compound; case; theory; remark; ΔE_B(O 1s, initial state) with respect to the pristine-film O average [eV]; defect-induced initial-state shift in the O 1s binding energy of the same atom [eV]
amorphous In-Ga-Zn-O (In:Ga:Zn = 5:1:3); "O atom (bonded to 1 In, 1 Ga and 1 Zn; 3.25 Å from the defect) at interstitial H (charge +1; as a hydroxyl; nearest metals Ga at 2.4 Å, Zn at 2.5 Å, Zn at 2.6 Å, Zn at 3.1 Å and Ga at 3.2 Å)"; r2SCAN; "not checked against measurements; a learned potential made the glass; includes a lasting rearrangement of the glass; without the cell's charged background, about 0.2 eV higher per unit of positive charge; with the core hole its sign may differ"; -0.52; 0.12
amorphous In-Ga-Zn-O (In:Ga:Zn = 1:2:1); "O atom (bonded to 2 In and 1 Ga; 3.08 Å from the defect) at an O vacancy (charge +2; the missing O was bonded to 1 In and 2 Ga; nearest metals In at 1.8 Å, Ga at 1.9 Å, Ga at 2.2 Å, Ga at 3.5 Å and Zn at 3.7 Å)"; r2SCAN; "not checked against measurements; a learned potential made the glass; includes a lasting rearrangement of the glass; without the cell's charged background, about 0.2 eV higher per unit of positive charge; with the core hole its sign may differ"; -0.38; -0.26
a-InGaZnO4 (low density, 5.24 g/cc); "O atom (bonded to 2 In and 1 Ga; 3.89 Å from the defect) at interstitial H (charge -1; as a hydroxyl; nearest metals Zn at 2.5 Å, In at 2.7 Å, In at 2.9 Å, Zn at 3.0 Å and In at 3.4 Å)"; r2SCAN; "not checked against measurements; a learned potential made the glass; the structure isn't a minimum in HSE06; it may ionize in a larger cell; metals trap two of the electrons, and in HSE06 such forms are almost never as stable as charge +1; without the cell's charged background, about 0.2 eV higher per unit of positive charge; with the core hole its sign may differ"; 0.27; -0.03
amorphous In-Ga-Zn-O (In:Ga:Zn = 4:2:3); "O atom (bonded to 1 Ga and 2 Zn; to 1 Ga and 3 Zn without the defect; 2.93 Å from the defect) at an O vacancy holding two H (charge 0; as two H on metals; the missing O was bonded to 3 In; nearest metals In at 1.9 Å, In at 2.2 Å, In at 2.3 Å, Zn at 2.9 Å and Zn at 3.2 Å)"; r2SCAN; "not checked against measurements; a learned potential made the glass; with the core hole its sign may differ"; -0.16; -0.16
indium zinc oxide (amorphous, 1 In per 3 Zn); "O atom (bonded to 1 In and 3 Zn; to 4 Zn without the defect; 2.44 Å from the defect) at interstitial H (charge -1; as H on metal; nearest metals Zn at 1.6 Å, Zn at 1.8 Å, Zn at 1.8 Å, Zn at 2.5 Å and Zn at 3.3 Å)"; r2SCAN; "not checked against measurements; a learned potential made the glass; usually not the lowest form at this charge; without the cell's charged background, about 0.2 eV higher per unit of positive charge; with the core hole its sign may differ"; 0.10; -0.56
indium zinc oxide (amorphous, 2 In per 1 Zn); "O atom (bonded to 3 In and 1 Zn; 2.95 Å from the defect) at an O vacancy holding one H (charge -1; as H on metal; the missing O was bonded to 3 In and 1 Zn; nearest metals In at 1.8 Å, In at 2.0 Å, Zn at 2.1 Å, In at 3.2 Å and In at 3.4 Å)"; r2SCAN; "not checked against measurements; a learned potential made the glass; it may ionize in a larger cell; metals trap two of the electrons, and in HSE06 such forms are almost never as stable as charge +1; includes a lasting rearrangement of the glass; without the cell's charged background, about 0.2 eV higher per unit of positive charge; with the core hole its sign may differ"; -0.05; 0.20
amorphous In-Ga-Zn-O (In:Ga:Zn = 10:1:1); "O atom (bonded to 3 In and 1 Zn; 2.78 Å from the defect) at an O vacancy (charge +2; the missing O was bonded to 3 In and 1 Zn; nearest metals Zn at 2.1 Å, In at 2.2 Å, In at 2.3 Å, In at 2.3 Å and Ga at 3.4 Å)"; r2SCAN; "not checked against measurements; a learned potential made the glass; without the cell's charged background, about 0.2 eV higher per unit of positive charge; with the core hole its sign may differ"; 0.21; 0.44
indium gallium oxide (amorphous, 1 In per 5 Ga); "O atom (bonded to 3 Ga; 1.86 Å from the defect) at interstitial H (charge -1; as a hydroxyl; nearest metals Ga at 2.5 Å, In at 2.6 Å, Ga at 2.7 Å, Ga at 3.0 Å and Ga at 3.1 Å)"; r2SCAN; "not checked against measurements; a learned potential made the glass; metals trap two of the electrons, and in HSE06 such forms are almost never as stable as charge +1; without the cell's charged background, about 0.2 eV higher per unit of positive charge; with the core hole its sign may differ"; -0.07; 0.19